Calculated properties

crystal	space group	theory	remark	average volume per atom [Å³ per atom]
Sb3GaSe4Te2	Cm	LDA	-	26.4
AuPt	P4/mmm	EAM (force field)	doubtful: it relaxed to a cell whose proportions differ from the given one's by over 8%	16.0